Calculated properties

* non-crystalline In–Ga–Zn oxide with [In]:[Ga]:[Zn] = 1:4:1, O atom (bonded to 1 In and 2 Ga; 3.31 Å from the defect) at interstitial H (charge -1; as a hydroxyl; nearest metals Ga at 2.4 Å, Ga at 2.5 Å, Ga at 2.9 Å, In at 3.1 Å and Ga at 3.3 Å): HSE06 on r2SCAN geometries (remark: such values missed their lab check; a learned potential made the glass; metals trap two of the electrons, and in HSE06 such forms are almost never as stable as charge +1) ¹⁷O quadrupolar coupling constant C_Q 6.08 MHz
* amorphous In-Zn oxide (In:Zn = 1:5), O atom (bonded to 1 In and 3 Zn; 3.35 Å from the defect) at an O vacancy (charge +2; the missing O was bonded to 4 Zn; nearest metals Zn at 2.1 Å, Zn at 2.5 Å, Zn at 2.6 Å, Zn at 2.7 Å and Zn at 3.7 Å): r2SCAN (remark: such values missed their lab check; a learned potential made the glass; includes a lasting rearrangement of the glass) ¹⁷O quadrupolar coupling constant C_Q -1.59 MHz, asymmetry η$_Q$ of the quadrupole coupling tensor 0.60
* non-crystalline In–Ga–Zn oxide with [In]:[Ga]:[Zn] = 3:1:2, O atom (bonded to 4 In; 2.35 Å from the defect) at interstitial H (charge -1; as H on metal; nearest metals In at 1.8 Å, In at 2.0 Å, In at 2.8 Å, In at 3.0 Å and In at 3.4 Å): r2SCAN (remark: such values missed their lab check; a learned potential made the glass; usually not the lowest form at this charge; includes a lasting rearrangement of the glass) ¹⁷O quadrupolar coupling constant C_Q 0.16 MHz, asymmetry η$_Q$ of the quadrupole coupling tensor 0.88
* non-crystalline In–Ga–Zn oxide with [In]:[Ga]:[Zn] = 2:2:1, O atom (bonded to 2 Ga and 1 Zn at 1.86 to 1.97 Å), defect-free, quenched sample 6: LAK on r2SCAN geometries (remark: such values missed their lab check; a learned potential made the glass) ¹⁷O quadrupolar coupling constant C_Q 4.83 MHz
* non-crystalline In–Ga–Zn oxide with [In]:[Ga]:[Zn] = 2:1:1, O atom (neighbours Ga at 1.85 Å (which has 4 O), Ga at 1.97 Å (5 O), In at 2.13 Å (6 O); 2.36 Å from the defect) at an O vacancy holding one H (charge +1; as H on metal; the missing O was bonded to 2 Ga and 1 Zn; nearest metals Ga at 1.9 Å, Zn at 1.9 Å, Ga at 2.4 Å, Ga at 2.4 Å and Ga at 3.4 Å): r2SCAN (remark: such values missed their lab check; a learned potential made the glass) ¹⁷O quadrupolar coupling constant C_Q 4.91 MHz, asymmetry η$_Q$ of the quadrupole coupling tensor 0.61
* amorphous InGaZnO$_4$ (a-InGaZnO$_4$), O atom (bonded to 2 In and 2 Ga at 1.85 to 2.43 Å), defect-free, quenched sample 6: HSE06 on r2SCAN geometries (remark: such values missed their lab check; a learned potential made the glass) ¹⁷O quadrupolar coupling constant C_Q 3.46 MHz
* non-crystalline In–Ga–Zn oxide with [In]:[Ga]:[Zn] = 1:1:2, O atom (bonded to 2 In and 1 Ga; 3.17 Å from the defect) at an O vacancy holding one H (charge +1; as H on metal; the missing O was bonded to 1 In, 1 Ga and 2 Zn; nearest metals Zn at 1.9 Å, Zn at 1.9 Å, In at 2.3 Å, Ga at 2.9 Å and Ga at 3.6 Å): LAK on r2SCAN geometries (remark: such values missed their lab check; a learned potential made the glass) ¹⁷O quadrupolar coupling constant C_Q 4.35 MHz
* non-crystalline In–Ga–Zn oxide with [In]:[Ga]:[Zn] = 1:3:6, O atom (bonded to 2 Ga and 1 Zn; 2.09 Å from the defect) at interstitial H (charge -1; as a hydroxyl; nearest metals Ga at 2.4 Å, Zn at 2.5 Å, Zn at 2.6 Å, Zn at 2.7 Å and Ga at 2.9 Å): LAK on r2SCAN geometries (remark: such values missed their lab check; a learned potential made the glass; metals trap two of the electrons, and in HSE06 such forms are almost never as stable as charge +1; includes a lasting rearrangement of the glass) ¹⁷O quadrupolar coupling constant C_Q 3.46 MHz
* non-crystalline In–Ga–Zn oxide with [In]:[Ga]:[Zn] = 10:1:1, O atom (bonded to 2 In and 1 Ga; 3.75 Å from the defect) at interstitial H (charge -1; as a hydroxyl; nearest metals In at 2.4 Å, In at 2.5 Å, In at 2.5 Å, In at 2.6 Å and In at 3.1 Å): LAK on r2SCAN geometries (remark: such values missed their lab check; a learned potential made the glass; it may ionize in a larger cell; metals trap two of the electrons, and in HSE06 such forms are almost never as stable as charge +1; includes a lasting rearrangement of the glass) ¹⁷O quadrupolar coupling constant C_Q 4.84 MHz
* amorphous InZnO_x (In/Zn = 5/1), O atom (bonded to 2 In and 2 Zn at 1.95 to 2.30 Å), defect-free, quenched sample 1: HSE06 on r2SCAN geometries (remark: such values missed their lab check; a learned potential made the glass) ¹⁷O quadrupolar coupling constant C_Q 1.34 MHz
* amorphous InGaO_x (In/Ga = 3/1), O atom (bonded to 3 In and 1 Ga; 3.58 Å from the defect) at an O vacancy holding two H (charge +2; as one H on metal and a hydroxyl; the missing O was bonded to 1 In and 2 Ga; nearest metals Ga at 1.7 Å, Ga at 2.2 Å, In at 2.4 Å, In at 3.2 Å and Ga at 3.4 Å): HSE06 on r2SCAN geometries (remark: such values missed their lab check; a learned potential made the glass; includes a lasting rearrangement of the glass) ¹⁷O quadrupolar coupling constant C_Q 5.15 MHz
* amorphous InGaO_x (In/Ga = 1/1), O atom (bonded to 3 In and 1 Ga; to 2 In and 1 Ga without the defect; 3.07 Å from the defect) at an O vacancy holding one H (charge +1; as H on metal; the missing O was bonded to 1 In and 2 Ga; nearest metals Ga at 1.8 Å, Ga at 2.2 Å, In at 2.5 Å, Ga at 2.8 Å and In at 3.6 Å): r2SCAN (remark: such values missed their lab check; a learned potential made the glass) ¹⁷O quadrupolar coupling constant C_Q 3.33 MHz, asymmetry η$_Q$ of the quadrupole coupling tensor 0.27
* amorphous In-Ga-Zn oxide (In:Ga:Zn = 4:2:3), O atom (bonded to 2 Ga and 1 Zn; 2.84 Å from the defect) at interstitial H (charge +1; as a hydroxyl; nearest metals Zn at 2.4 Å, In at 2.5 Å, Zn at 2.6 Å, In at 2.7 Å and Ga at 3.0 Å): r2SCAN (remark: such values missed their lab check; a learned potential made the glass) ¹⁷O quadrupolar coupling constant C_Q 5.31 MHz, asymmetry η$_Q$ of the quadrupole coupling tensor 0.69
* non-crystalline In–Ga–Zn oxide with [In]:[Ga]:[Zn] = 1:3:2, O atom (bonded to 2 In and 1 Ga at 1.84 to 2.16 Å), defect-free, quenched sample 3: r2SCAN with semicore states (remark: such values missed their lab check; a learned potential made the glass) ¹⁷O quadrupolar coupling constant C_Q 5.40 MHz
* non-crystalline In–Ga–Zn oxide with [In]:[Ga]:[Zn] = 3:1:1, O atom (bonded to 2 In and 2 Zn; 3.90 Å from the defect) at an O vacancy (charge 0; the missing O was bonded to 2 In and 1 Zn; nearest metals In at 2.0 Å, Zn at 2.1 Å, In at 2.6 Å, In at 2.7 Å and Ga at 3.4 Å): HSE06 on r2SCAN geometries (remark: such values missed their lab check; a learned potential made the glass; it may ionize in a larger cell) ¹⁷O quadrupolar coupling constant C_Q -3.28 MHz
* amorphous InZnO_x (In/Zn = 1/1), O atom (bonded to 2 In and 2 Zn; 3.41 Å from the defect) at an O vacancy holding one H (charge +1; as H on metal; the missing O was bonded to 1 In and 3 Zn; nearest metals Zn at 1.9 Å, In at 1.9 Å, Zn at 2.1 Å, Zn at 2.6 Å and Zn at 3.3 Å): LAK on r2SCAN geometries (remark: such values missed their lab check; a learned potential made the glass) ¹⁷O quadrupolar coupling constant C_Q 1.29 MHz
* amorphous Ga2O3, O atom (bonded to 3 Ga; 3.86 Å from the defect) at interstitial H (charge +1; as a hydroxyl; nearest metals Ga at 2.4 Å, Ga at 2.5 Å, Ga at 2.6 Å, Ga at 2.7 Å and Ga at 3.2 Å): r2SCAN (remark: such values missed their lab check; a learned potential made the glass) ¹⁷O quadrupolar coupling constant C_Q 4.49 MHz, asymmetry η$_Q$ of the quadrupole coupling tensor 0.53
* amorphous InZnO_x (In/Zn = 1/3), O atom (bonded to 1 In and 3 Zn; 2.74 Å from the defect) at interstitial H (charge -1; as H on metal; nearest metals Zn at 1.6 Å, Zn at 1.9 Å, In at 2.7 Å, Zn at 2.9 Å and Zn at 2.9 Å): HSE06 on r2SCAN geometries (remark: such values missed their lab check; a learned potential made the glass; usually not the lowest form at this charge; includes a lasting rearrangement of the glass) ¹⁷O quadrupolar coupling constant C_Q -2.95 MHz
* amorphous GaZnO_x (Ga/Zn = 2/1), O atom (bonded to 3 Ga; 2.65 Å from the defect) at an O vacancy holding one H (charge -1; as H on metal; the missing O was bonded to 3 Ga; nearest metals Ga at 1.9 Å, Ga at 1.9 Å, Ga at 2.3 Å, Zn at 3.2 Å and Ga at 3.3 Å): r2SCAN (remark: such values missed their lab check; a learned potential made the glass; metals trap two of the electrons, and in HSE06 such forms are almost never as stable as charge +1) ¹⁷O quadrupolar coupling constant C_Q 6.05 MHz, asymmetry η$_Q$ of the quadrupole coupling tensor 0.13
* non-crystalline In–Ga–Zn oxide with [In]:[Ga]:[Zn] = 1:2:1, O atom (bonded to 2 In and 1 Ga; 3.80 Å from the defect) at an O vacancy holding one H (charge +1; as H on metal; the missing O was bonded to 1 In and 2 Ga; nearest metals Ga at 1.8 Å, In at 1.9 Å, Ga at 2.2 Å, Ga at 3.6 Å and Ga at 3.7 Å): LAK on r2SCAN geometries (remark: such values missed their lab check; a learned potential made the glass; includes a lasting rearrangement of the glass) ¹⁷O quadrupolar coupling constant C_Q 4.60 MHz
* non-crystalline In–Ga–Zn oxide with [In]:[Ga]:[Zn] = 2:1:3, O atom (bonded to 2 In and 1 Zn; 3.51 Å from the defect) at interstitial H (charge +1; as a hydroxyl; nearest metals In at 2.3 Å, Zn at 2.5 Å, In at 2.6 Å, Zn at 3.0 Å and In at 3.1 Å): HSE06 on r2SCAN geometries (remark: such values missed their lab check; a learned potential made the glass) ¹⁷O quadrupolar coupling constant C_Q 5.12 MHz
* amorphous InGaO_x (In/Ga = 1/2), O atom (bonded to 1 In and 2 Ga at 1.82 to 2.28 Å), defect-free, quenched sample 1: r2SCAN (remark: such values missed their lab check; a learned potential made the glass) ¹⁷O quadrupolar coupling constant C_Q 5.24 MHz, asymmetry η$_Q$ of the quadrupole coupling tensor 0.57
* amorphous InZnO_x (In/Zn = 1/2), O atom (bonded to 1 In and 3 Zn at 1.97 to 2.07 Å), defect-free, quenched sample 1: r2SCAN (remark: such values missed their lab check; a learned potential made the glass; the sign means little, as η is near 1) ¹⁷O quadrupolar coupling constant C_Q 2.50 MHz, asymmetry η$_Q$ of the quadrupole coupling tensor 0.95